DFT results

According to PBEsol, trigonal Li3HF2 (P-3m1) has a cell volume per atom of 8 Å³ per atom. At the HSE03 level, orthorhombic YGe3 (Cmcm) (+2% uniaxial strain parallel to [010]) shows a cell volume per atom of 21 Å³ per atom. According to HSE06, trigonal Fe2CoIr6 (P-31m) has a cell volume per atom of 14 Å³ per atom. At the PET-MAD-S 1.6 (machine-learned potential) level, monoclinic Nb2AlC (Cm) shows a cell volume per atom of 15 Å³ per atom.